Simulation summary

With scalar-relativistic MP2, we obtain for a two-atom system of uncharged Kr and Ru in free space (zero of energy at infinitely separated atoms, lowest electronic state obtained) (remark: not checked against measurements) an interatomic potential at 0.45 Å of 3300.3 eV, an interatomic potential at 0.5 Å of 2349.2 eV, an interatomic potential at 0.6 Å of 1284.6 eV, an interatomic potential at 0.7 Å of 765.8 eV, an interatomic potential at 0.8 Å of 477.0 eV and an interatomic potential at 0.9 Å of 300.2 eV.
With scalar-relativistic ωB97M-V, we obtain for a two-atom system of uncharged Y and Nb in free space (zero of energy at infinitely separated atoms, lowest electronic state obtained) (remark: not checked against measurements) an interatomic potential at 0.3 Å of 9821.1 eV, an interatomic potential at 0.4 Å of 4667.3 eV, an interatomic potential at 0.45 Å of 3343.0 eV, an interatomic potential at 0.5 Å of 2384.8 eV, an interatomic potential at 0.6 Å of 1312.3 eV and an interatomic potential at 0.7 Å of 787.4 eV.
With scalar-relativistic LDA, we obtain for a two-atom system of uncharged Al and Se in free space (zero of energy at infinitely separated atoms, lowest electronic state obtained) (remark: not checked against measurements) an interatomic potential at 0.5 Å of 893.4 eV, an interatomic potential at 0.7 Å of 296.5 eV, an interatomic potential at 0.8 Å of 177.6 eV, an interatomic potential at 0.9 Å of 111.6 eV, an interatomic potential at 1 Å of 72.82 eV and an interatomic potential at 1.1 Å of 48.26 eV.
With scalar-relativistic PBE0, we obtain for a two-atom system of uncharged Ru and Pb in free space (zero of energy at infinitely separated atoms, lowest electronic state obtained) (remark: not checked against measurements; lacks spin-orbit coupling, which matters here) an interatomic potential at 1.8 Å of 7.919 eV, an interatomic potential at 2 Å of 1.382 eV, an interatomic potential at 2.2 Å of -1.233 eV and an interatomic potential at 2.4 Å of -2.086 eV.
Calculations on a two-atom system of uncharged He and Sr in free space (zero of energy at infinitely separated atoms, lowest electronic state obtained) with scalar-relativistic PBE0 (remark: not checked against measurements) yield an interatomic potential at 1.3 Å of 8.807 eV, an interatomic potential at 1.4 Å of 6.199 eV, an interatomic potential at 1.5 Å of 4.374 eV, an interatomic potential at 1.6 Å of 3.109 eV, an interatomic potential at 1.8 Å of 1.645 eV and an interatomic potential at 2 Å of 0.960 eV.
With scalar-relativistic Hartree-Fock, we obtain for a two-atom system of uncharged Zr and Pb in free space (zero of energy at infinitely separated atoms, lowest electronic state obtained) (remark: not checked against measurements) an interatomic potential at 0.8 Å of 747.8 eV, an interatomic potential at 0.9 Å of 461.3 eV and an interatomic potential at 1 Å of 294.1 eV.
Calculations on an isolated pair of neutral O and Pt atoms (lowest electronic state found, relative to the separate atoms) with scalar-relativistic MP2 (remark: not checked against measurements) yield an interatomic potential at 0.5 Å of 938.0 eV, an interatomic potential at 0.6 Å of 508.1 eV and an interatomic potential at 0.7 Å of 280.5 eV.
With scalar-relativistic Hartree-Fock, we obtain for a two-atom system of uncharged Cu and Xe in free space (zero of energy at infinitely separated atoms, lowest electronic state obtained) (remark: not checked against measurements) an interatomic potential at 1.3 Å of 45.05 eV, an interatomic potential at 1.4 Å of 30.14 eV, an interatomic potential at 1.5 Å of 20.38 eV, an interatomic potential at 1.6 Å of 13.90 eV, an interatomic potential at 1.8 Å of 6.647 eV and an interatomic potential at 2 Å of 3.383 eV.
Calculations on a two-atom system of uncharged Na and In in free space (zero of energy at infinitely separated atoms, lowest electronic state obtained) with scalar-relativistic PBE0 (remark: not checked against measurements) yield an interatomic potential at 1.8 Å of 4.520 eV, an interatomic potential at 2 Å of 2.257 eV, an interatomic potential at 2.2 Å of 0.915 eV, an interatomic potential at 2.4 Å of 0.156 eV and an interatomic potential at 2.6 Å of -0.252 eV.
With scalar-relativistic ωB97M-V, we obtain for an isolated pair of neutral Se and Mo atoms (lowest electronic state found, relative to the separate atoms) (remark: not checked against measurements) an interatomic potential at 1.3 Å of 45.68 eV, an interatomic potential at 1.4 Å of 28.37 eV, an interatomic potential at 1.5 Å of 16.72 eV, an interatomic potential at 1.6 Å of 9.117 eV, an interatomic potential at 1.8 Å of 1.114 eV and an interatomic potential at 2 Å of -1.940 eV.
With scalar-relativistic r²SCAN, we obtain for a two-atom system of uncharged As and Tl in free space (zero of energy at infinitely separated atoms, lowest electronic state obtained) (remark: not checked against measurements) an interatomic potential at 0.8 Å of 588.5 eV, an interatomic potential at 0.9 Å of 361.2 eV and an interatomic potential at 1 Å of 223.0 eV.
With scalar-relativistic r²SCAN, we obtain for a two-atom system of uncharged Mn and Te in free space (zero of energy at infinitely separated atoms, lowest electronic state obtained) (remark: not checked against measurements) an interatomic potential at 0.7 Å of 637.5 eV, an interatomic potential at 0.8 Å of 397.0 eV, an interatomic potential at 0.9 Å of 256.8 eV, an interatomic potential at 1 Å of 167.2 eV, an interatomic potential at 1.1 Å of 108.0 eV and an interatomic potential at 1.2 Å of 70.10 eV.
With scalar-relativistic ωB97M-V, we obtain for a two-atom system of uncharged Ga and Pt in free space (zero of energy at infinitely separated atoms, lowest electronic state obtained) (remark: not checked against measurements) an interatomic potential at 0.8 Å of 488.0 eV and an interatomic potential at 0.9 Å of 297.6 eV.
With scalar-relativistic Hartree-Fock, we obtain for a two-atom system of uncharged Mo and Ag in free space (zero of energy at infinitely separated atoms, lowest electronic state obtained) (remark: not checked against measurements) an interatomic potential at 2.2 Å of 1.946 eV and an interatomic potential at 2.4 Å of 0.699 eV.
Calculations on an isolated pair of neutral H and Re atoms (lowest electronic state found, relative to the separate atoms) with scalar-relativistic r²SCAN (remark: not checked against measurements) yield an interatomic potential at 0.3 Å of 504.0 eV, an interatomic potential at 0.35 Å of 346.7 eV and an interatomic potential at 0.4 Å of 246.3 eV.
With scalar-relativistic PBE0, we obtain for a two-atom system of uncharged Nb and Tc in free space (zero of energy at infinitely separated atoms, lowest electronic state obtained) (remark: not checked against measurements) an interatomic potential at 0.7 Å of 857.6 eV, an interatomic potential at 0.8 Å of 512.5 eV, an interatomic potential at 0.9 Å of 300.5 eV, an interatomic potential at 1 Å of 175.5 eV, an interatomic potential at 1.1 Å of 102.2 eV and an interatomic potential at 1.2 Å of 58.30 eV.
Calculations on an isolated pair of neutral Se and Sn atoms (lowest electronic state found, relative to the separate atoms) with scalar-relativistic r²SCAN (remark: not checked against measurements) yield an interatomic potential at 0.3 Å of 10175.7 eV, an interatomic potential at 0.35 Å of 6888.2 eV, an interatomic potential at 0.4 Å of 4874.8 eV, an interatomic potential at 0.45 Å of 3432.6 eV, an interatomic potential at 0.5 Å of 2469.6 eV and an interatomic potential at 0.6 Å of 1388.5 eV.
With scalar-relativistic LDA, we obtain for a two-atom system of uncharged Mn and Ag in free space (zero of energy at infinitely separated atoms, lowest electronic state obtained) (remark: not checked against measurements) an interatomic potential at 0.6 Å of 1017.7 eV, an interatomic potential at 0.7 Å of 560.1 eV, an interatomic potential at 0.8 Å of 325.5 eV, an interatomic potential at 0.9 Å of 197.9 eV, an interatomic potential at 1 Å of 123.9 eV and an interatomic potential at 1.1 Å of 79.20 eV.
Calculations on a two-atom system of uncharged Ca and V in free space (zero of energy at infinitely separated atoms, lowest electronic state obtained) with scalar-relativistic LDA (remark: not checked against measurements) yield an interatomic potential at 0.5 Å of 909.9 eV, an interatomic potential at 0.6 Å of 531.0 eV, an interatomic potential at 0.7 Å of 301.5 eV, an interatomic potential at 0.8 Å of 174.6 eV, an interatomic potential at 0.9 Å of 109.2 eV and an interatomic potential at 1 Å of 70.64 eV.
With scalar-relativistic LDA, we obtain for a two-atom system of uncharged V and Cu in free space (zero of energy at infinitely separated atoms, lowest electronic state obtained) (remark: not checked against measurements) an interatomic potential at 1.1 Å of 41.90 eV, an interatomic potential at 1.2 Å of 24.73 eV, an interatomic potential at 1.3 Å of 14.32 eV, an interatomic potential at 1.4 Å of 8.006 eV, an interatomic potential at 1.5 Å of 4.114 eV and an interatomic potential at 1.6 Å of 1.668 eV.
Calculations on a two-atom system of uncharged Sc and Cu in free space (zero of energy at infinitely separated atoms, lowest electronic state obtained) with scalar-relativistic Hartree-Fock (remark: not checked against measurements) yield an interatomic potential at 0.5 Å of 1101.6 eV, an interatomic potential at 0.6 Å of 567.5 eV, an interatomic potential at 0.7 Å of 315.4 eV, an interatomic potential at 0.8 Å of 188.3 eV, an interatomic potential at 0.9 Å of 118.2 eV and an interatomic potential at 1 Å of 75.89 eV.
With scalar-relativistic PBE0, we obtain for an isolated pair of neutral Zn and Sr atoms (lowest electronic state found, relative to the separate atoms) (remark: not checked against measurements) an interatomic potential at 1.2 Å of 56.42 eV, an interatomic potential at 1.3 Å of 38.47 eV, an interatomic potential at 1.4 Å of 26.72 eV, an interatomic potential at 1.5 Å of 18.97 eV, an interatomic potential at 1.6 Å of 13.80 eV and an interatomic potential at 1.8 Å of 7.858 eV.
With scalar-relativistic PBE0, we obtain for a two-atom system of uncharged Cu and Ta in free space (zero of energy at infinitely separated atoms, lowest electronic state obtained) (remark: not checked against measurements; lacks spin-orbit coupling, which matters here) an interatomic potential at 1.6 Å of 7.439 eV, an interatomic potential at 1.8 Å of 1.950 eV, an interatomic potential at 2 Å of -0.440 eV and an interatomic potential at 2.2 Å of -1.421 eV.
With scalar-relativistic MP2, we obtain for a two-atom system of uncharged Ca and Os in free space (zero of energy at infinitely separated atoms, lowest electronic state obtained) (remark: not checked against measurements) an interatomic potential at 0.7 Å of 645.8 eV, an interatomic potential at 0.8 Å of 378.2 eV and an interatomic potential at 0.9 Å of 224.6 eV.
With scalar-relativistic r²SCAN, we obtain for a two-atom system of uncharged Ru and Ir in free space (zero of energy at infinitely separated atoms, lowest electronic state obtained) (remark: not checked against measurements) an interatomic potential at 0.4 Å of 7674.4 eV, an interatomic potential at 0.45 Å of 5323.1 eV, an interatomic potential at 0.5 Å of 3770.8 eV, an interatomic potential at 0.6 Å of 2041.3 eV, an interatomic potential at 0.7 Å of 1172.3 eV and an interatomic potential at 0.8 Å of 682.7 eV.
Calculations on an isolated pair of neutral Sc and Ag atoms (lowest electronic state found, relative to the separate atoms) with scalar-relativistic MP2 (remark: not checked against measurements) yield an interatomic potential at 2.2 Å of -0.705 eV and an interatomic potential at 2.4 Å of -1.184 eV.
With scalar-relativistic CCSD(T), we obtain for a two-atom system of uncharged Nb and Ir in free space (zero of energy at infinitely separated atoms, lowest electronic state obtained) (remark: not checked against measurements; lacks spin-orbit coupling, which matters here) an interatomic potential at 1.8 Å of -3.384 eV.
Calculations on an isolated pair of neutral S and V atoms (lowest electronic state found, relative to the separate atoms) with scalar-relativistic LDA (remark: not checked against measurements) yield an interatomic potential at 1.8 Å of -5.166 eV.
Calculations on an isolated pair of neutral Ti and Ag atoms (lowest electronic state found, relative to the separate atoms) with scalar-relativistic r²SCAN (remark: not checked against measurements) yield an interatomic potential at 0.25 Å of 10600.1 eV, an interatomic potential at 0.3 Å of 6946.5 eV, an interatomic potential at 0.35 Å of 4665.0 eV, an interatomic potential at 0.4 Å of 3264.0 eV, an interatomic potential at 0.45 Å of 2353.4 eV and an interatomic potential at 0.5 Å of 1742.0 eV.
Calculations on an isolated pair of neutral Ar and Te atoms (lowest electronic state found, relative to the separate atoms) with scalar-relativistic LDA (remark: not checked against measurements) yield an interatomic potential at 3.25 Å of -0.054 eV and an interatomic potential at 3.5 Å of -0.065 eV.
Calculations on a two-atom system of uncharged He and Ba in free space (zero of energy at infinitely separated atoms, lowest electronic state obtained) with scalar-relativistic MP2 (remark: not checked against measurements) yield an interatomic potential at 1.4 Å of 8.868 eV, an interatomic potential at 1.5 Å of 6.411 eV, an interatomic potential at 1.6 Å of 4.625 eV, an interatomic potential at 1.8 Å of 2.425 eV, an interatomic potential at 2 Å of 1.328 eV and an interatomic potential at 2.2 Å of 0.794 eV.
With scalar-relativistic CCSD(T), we obtain for a two-atom system of uncharged Nb and Hf in free space (zero of energy at infinitely separated atoms, lowest electronic state obtained) (remark: not checked against measurements; lacks spin-orbit coupling, which matters here; less sure, as one determinant describes the pair poorly) an interatomic potential at 1.8 Å of 0.073 eV.